First-principles data

| formula | space group | system | functional | remark | result |
|---|---|---|---|---|---|
| Nb2W2S4TeSe3 | Pm, #6 | - | LAK | - | DOS within ~0.4 eV of EF 0.339 states/eV per atom |
| CaNa2GeCl6 | R3, #146 | (0001) biaxial strain, ε = -2.25% | GGA-PBEsol | without LO-TO splitting | highest-frequency Γ mode without LO–TO splitting 244 cm-1 |
| PNO | I212121 | - | r²SCAN | without LO-TO splitting | highest-frequency Γ mode without LO–TO splitting 1293 cm-1 |
| CuNiIr | I4mm, #107 | under 7.5 GPa | LDA | - | calculated bandgap energy 0.0 eV |
| AcSCl | F-43m, #216 | (111) biaxial strain, ε = -0.5% | HSE12 | without LO-TO splitting | highest-frequency Γ mode without LO–TO splitting 224 cm-1 |
| ZnAu2AgBa | I-4m2, #119 | - | GGA-PBEsol | - | volume per atom 23 Å³ per atom |
| WTaSe2Te2 | P3m1, #156 | - | optB86b-vdW | - | DOS within ~0.2 eV of EF 0.512 states/eV per atom |
| HfCs2BrI5 | I4mm, #107 | - | DD-r²SCANH+SOC | - | calculated min. direct gap 3.953 eV |